Task: estimate the SOGGA11-X result for triclinic Rb₂InBiBrCl₅ (P1, triclinic) (remark: doubtful: it includes the strain energy of another functional's geometry).
Answer: energy of mixing from Rb2InBiCl6 and Rb2InBiBr6 in the R3 structure -1.669 meV/atom